a-GaZnO (Ga:Zn = 5:1), Ga atom (with a share of the trapped electrons; neighbours O at 1.88, 1.91 and 1.94 Å; nearest metal Ga at 2.76 Å; 1.49 Å from the defect) at an O vacancy with one H 2.4 Å away (charge -1; as H on metal; the missing O was bonded to 3 Ga; the metals nearest to the vacant site are Ga at 1.5 Å, Ga at 1.7 Å, Ga at 2.1 Å, Ga at 3.1 Å and Zn at 3.4 Å) by LAK on r²SCAN geometries (remark: such values missed their lab check; a learned potential made the glass; metals trap two of the electrons) -> ⁷¹Ga quadrupole coupling constant (C_Q) -16.9 MHz, η (EFG) 0.81
a-GaZnO (Ga:Zn = 1:1), Ga atom (bonded to 4 O; 3.86 Å from the defect) at interstitial H (charge -1; as H on metal; nearest metals Zn at 1.6 Å, Zn at 1.6 Å, Ga at 2.7 Å, Ga at 3.0 Å and Ga at 3.4 Å) by DFT (r2SCAN) (remark: such values missed their lab check; a learned potential made the glass; usually not the lowest form at this charge; includes a lasting rearrangement of the glass) -> ⁷¹Ga quadrupole coupling constant (C_Q) 8.0 MHz, η (EFG) 0.36
amorphous mixed oxide of indium, gallium and zinc in the atomic proportions 2:3:1, Ga atom (bonded to 5 O; 3.98 Å from the defect) at interstitial H (charge -1; as H on metal; nearest metals Ga at 1.7 Å, Zn at 1.8 Å, Ga at 2.7 Å, Ga at 3.1 Å and In at 3.2 Å) by HSE06 on r²SCAN geometries (remark: such values missed their lab check; a learned potential made the glass; usually not the lowest form at this charge; the sign means little, as η is near 1) -> ⁷¹Ga quadrupole coupling constant (C_Q) 7.1 MHz
amorphous Ga2O3, Ga atom (bonded to 4 O; 2.55 Å from the defect) at an O vacancy (charge +2; the missing O was bonded to 3 Ga; nearest metals Ga at 2.0 Å, Ga at 2.2 Å, Ga at 2.6 Å, Ga at 3.1 Å and Ga at 3.4 Å) by LAK on r²SCAN geometries (remark: such values missed their lab check; a learned potential made the glass) -> ⁷¹Ga quadrupole coupling constant (C_Q) 32.8 MHz
a-InGaO (In:Ga = 2:1), Ga atom (bonded to 5 O; 3.38 Å from the defect) at an O vacancy holding one H (charge +1; as H on metal; the missing O was bonded to 2 In and 2 Ga; nearest metals Ga at 1.8 Å, In at 2.2 Å, Ga at 2.3 Å, In at 2.4 Å and Ga at 3.4 Å) by DFT (r2SCAN) (remark: such values missed their lab check; a learned potential made the glass; the structure isn't a minimum in HSE06) -> ⁷¹Ga quadrupole coupling constant (C_Q) 8.4 MHz, η (EFG) 0.48
amorphous Ga-Zn oxide (Ga:Zn = 2:1), Ga atom (bonded to 4 O; 3.65 Å from the defect) at an O vacancy holding two H (charge 0; as two H on metals; the missing O was bonded to 2 Ga and 2 Zn; nearest metals Ga at 2.2 Å, Ga at 2.4 Å, Zn at 2.5 Å, Zn at 2.6 Å and Ga at 3.6 Å) by LAK on r²SCAN geometries (remark: such values missed their lab check; a learned potential made the glass) -> ⁷¹Ga quadrupole coupling constant (C_Q) -15.1 MHz
amorphous mixed oxide of indium, gallium and zinc in the atomic proportions 4:1:1, Ga atom (bonded to 4 O; 3.96 Å from the defect) at an O vacancy (charge 0; the missing O was bonded to 3 In and 1 Zn; nearest metals In at 1.9 Å, In at 2.2 Å, Zn at 2.5 Å, In at 2.6 Å and Ga at 3.2 Å) by DFT (r2SCAN) (remark: such values missed their lab check; a learned potential made the glass) -> ⁷¹Ga quadrupole coupling constant (C_Q) 22.4 MHz, η (EFG) 0.74
a-InGaO (In:Ga = 1:1), Ga atom (bonded to 5 O; 3.51 Å from the defect) at an O vacancy with one H 3.3 Å away (charge -1; as H on metal; the missing O was bonded to 1 In and 2 Ga; the metals nearest to the vacant site are In at 1.5 Å, Ga at 1.7 Å, Ga at 2.7 Å, Ga at 3.5 Å and In at 3.7 Å) by DFT (r2SCAN) (remark: such values missed their lab check; a learned potential made the glass; metals trap two of the electrons, and in HSE06 such forms are almost never as stable as charge +1; the sign means little, as η is near 1) -> ⁷¹Ga quadrupole coupling constant (C_Q) -13.1 MHz, η (EFG) 0.97
amorphous mixed oxide of indium, gallium and zinc in the atomic proportions 1:2:1, Ga atom (bonded to 4 O; 3.89 Å from the defect) at an O vacancy with one H 2.4 Å away (charge -1; as H on metal; the missing O was bonded to 3 Ga; the metals nearest to the vacant site are Ga at 1.4 Å, Zn at 2.0 Å, Ga at 2.3 Å, Zn at 3.0 Å and Ga at 3.2 Å) by LAK on r²SCAN geometries (remark: such values missed their lab check; a learned potential made the glass; metals trap two of the electrons, and in HSE06 such forms are almost never as stable as charge +1; the sign means little, as η is near 1) -> ⁷¹Ga quadrupole coupling constant (C_Q) 15.3 MHz
amorphous mixed oxide of indium, gallium and zinc in the atomic proportions 1:4:1, Ga atom (bonded to 4 O; to 5 O without the defect; 2.39 Å from the defect) at an O vacancy holding one H (charge +1; as H on metal; the missing O was bonded to 3 Ga and 1 Zn; nearest metals Ga at 1.8 Å, Ga at 2.0 Å, Ga at 2.4 Å, Zn at 2.6 Å and Ga at 3.6 Å) by DFT (r2SCAN) (remark: such values missed their lab check; a learned potential made the glass) -> ⁷¹Ga quadrupole coupling constant (C_Q) 12.1 MHz, η (EFG) 0.60
amorphous In-Ga oxide (In:Ga = 1:2), Ga atom (neighbours O at 1.86, 1.88 and 1.94 Å; H at 1.54 Å; nearest metal Ga at 3.12 Å; 1.54 Å from the defect) at interstitial H (charge -1; as H on metal; nearest metals Ga at 1.5 Å, Ga at 2.5 Å, Ga at 3.0 Å, Ga at 3.1 Å and Ga at 3.3 Å) by LAK on r²SCAN geometries (remark: such values missed their lab check; a learned potential made the glass; usually not the lowest form at this charge) -> ⁷¹Ga quadrupole coupling constant (C_Q) -32.3 MHz, η (EFG) 0.82
a-InGaO (In:Ga = 1:5), Ga atom (bonded to 4 O; 3.01 Å from the defect) at an O vacancy holding two H (charge 0; as two H on metals; the missing O was bonded to 1 In and 2 Ga; nearest metals Ga at 2.0 Å, In at 2.0 Å, Ga at 2.4 Å, Ga at 3.0 Å and Ga at 3.2 Å) by LAK on r²SCAN geometries (remark: such values missed their lab check; a learned potential made the glass; the sign means little, as η is near 1) -> ⁷¹Ga quadrupole coupling constant (C_Q) -15.6 MHz
amorphous mixed oxide of indium, gallium and zinc in the atomic proportions 3:2:1, Ga atom (neighbours O at 1.87, 1.93, 1.94 and 1.95 Å; H at 1.78 Å; nearest metal Ga at 3.02 Å; 1.78 Å from the defect) at an O vacancy holding two H (charge 0; as two H on metals; the missing O was bonded to 2 In, 1 Ga and 1 Zn; nearest metals Zn at 1.7 Å, Ga at 2.0 Å, In at 2.8 Å, In at 2.8 Å and In at 3.2 Å) by LAK on r²SCAN geometries (remark: such values missed their lab check; a learned potential made the glass; includes a lasting rearrangement of the glass) -> ⁷¹Ga quadrupole coupling constant (C_Q) 20.3 MHz, η (EFG) 0.39
amorphous mixed oxide of indium, gallium and zinc in the atomic proportions 1:1:2, Ga atom (bonded to 4 O; 3.51 Å from the defect) at interstitial H (charge -1; as H on metal; nearest metals Ga at 1.7 Å, Zn at 1.8 Å, Zn at 2.3 Å, Ga at 2.4 Å and Ga at 3.5 Å) by DFT (r2SCAN) (remark: such values missed their lab check; a learned potential made the glass; usually not the lowest form at this charge) -> ⁷¹Ga quadrupole coupling constant (C_Q) -11.8 MHz, η (EFG) 0.70
amorphous In-Ga-Zn oxide (In:Ga:Zn = 1:3:2), Ga atom (bonded to 4 O; 2.43 Å from the defect) at an O vacancy holding two H (charge +2; as one H on metal and a hydroxyl; the missing O was bonded to 1 Ga and 3 Zn; nearest metals Zn at 1.8 Å, Zn at 1.9 Å, Ga at 2.2 Å, Zn at 2.9 Å and Ga at 3.3 Å) by DFT (r2SCAN) (remark: such values missed their lab check; a learned potential made the glass) -> ⁷¹Ga quadrupole coupling constant (C_Q) -12.4 MHz, η (EFG) 0.82
non-crystalline InGaZnO<sub>4</sub>, Ga atom (neighbours O at 1.88, 1.93, 1.93 and 1.94 Å; H at 1.68 Å; nearest metal Ga at 3.05 Å; 1.68 Å from the defect) at an O vacancy holding one H (charge -1; as H on metal; the missing O was bonded to 1 In, 2 Ga and 1 Zn; nearest metals Zn at 1.9 Å, Ga at 1.9 Å, In at 2.5 Å, Ga at 2.9 Å and Ga at 3.1 Å) by DFT (r2SCAN) (remark: such values missed their lab check; a learned potential made the glass; it may ionize in a larger cell; metals trap two of the electrons, and in HSE06 such forms are almost never as stable as charge +1; includes a lasting rearrangement of the glass) -> ⁷¹Ga quadrupole coupling constant (C_Q) 16.3 MHz, η (EFG) 0.02
amorphous In-Ga-Zn oxide (In:Ga:Zn = 1:3:6), Ga atom (bonded to 4 O at 1.82 to 1.89 Å) (the higher in coupling of 2 such), defect-free, quenched sample 7 by DFT (r2SCAN) (remark: such values missed their lab check; a learned potential made the glass) -> ⁷¹Ga quadrupole coupling constant (C_Q) 17.0 MHz, η (EFG) 0.43
amorphous mixed oxide of indium, gallium and zinc in the atomic proportions 2:1:2, Ga atom (bonded to 4 O; 3.81 Å from the defect) at an O vacancy with one H 2.2 Å away (charge -1; as H on metal; the missing O was bonded to 2 In and 1 Zn; the metals nearest to the vacant site are Zn at 1.7 Å, In at 2.0 Å, In at 2.4 Å, Zn at 2.9 Å and Ga at 3.5 Å) by LAK on r²SCAN geometries (remark: such values missed their lab check; a learned potential made the glass; metals trap two of the electrons, and in HSE06 such forms are almost never as stable as charge +1) -> ⁷¹Ga quadrupole coupling constant (C_Q) -13.7 MHz